SnPb4HgSe6 (space group C2) by r²SCAN -> density 7.923 g/cm³, mean distance to the nearest neighbour 2.916 Å, lattice constant a 7.472 Å, lattice constant b 12.89 Å, lattice constant c 7.506 Å, β of the conventional cell 109.8 °
BeZnSn2As4 (space group I-42m), (100) facet, slab thickness = 14.4 Å by r²SCAN -> mean distance to the nearest neighbour 2.393 Å, distance between the film's outermost nuclei 13.49 Å, shortest distance between two atoms 2.266 Å
SrGa2Al (space group Pnma) by r2SCAN+D3(BJ) -> density of states within about 0.4 eV of the Fermi level 0.287 states/eV per atom
diindium pentatelluride(II) by rVV10 (remark: doubtful) -> hole mass (harmonic mean over directions) 0.666 m_e
ordered Mg0.25Cd0.75S0.5Se0.5 (space group Amm2), neutral vacancy on the sulfur sublattice (V_S) (next to 2 Cd and 2 Mg), 32-atom supercell by HSE06 -> calculated widest gap near the Fermi level 2.137 eV, calculated gap between filled and empty levels 2.137 eV
ordered Sr2Pt2In0.5Ga0.5Sn3 (space group P1) by PET-MAD-S 1.6 (machine-learned potential) -> bulk modulus 56 GPa
CrIr2Pd (space group R-3m), (11-20) facet, slab thickness = 6.7 Å by r²SCAN -> surface energy 2.7 J/m2
AsSe2, neutral vacancy on the selenium sublattice (V_Se) (next to 1 As) in a sheet, 30-atom supercell by GGA-PBEsol -> ionization potential 4.9 eV
InGa2As3 (space group C2221), Pb substituting for In, 1 in 4 by r²SCAN -> calculated gap between filled and empty levels 0.000 eV
Ca6SnO8 (space group Fm-3m), substitutional bismuth impurity at the tin site (Bi_Sn), on 1 of 4 sublattice sites by r²SCAN -> net spin moment of the cell 0.999 μB, largest spin moment on one atom 0.158 μB
Ba2Ag3PdZn4 (space group C222) by r²SCAN -> density of states within about 0.4 eV of the Fermi level 0.436 states/eV per atom, shear modulus (Hill average) 14.59 GPa, Young's modulus (Hill average) 40.11 GPa, Poisson's ratio (Hill average) 0.374, longitudinal speed of sound in a polycrystal 3.202 km/s, transverse speed of sound in a polycrystal 1.434 km/s
Rh2Zn (space group I4/mmm), (001) facet, slab thickness = 10.9 Å by v2-sregTM -> density of states within about 0.2 eV of the Fermi level 1.721 states/eV per atom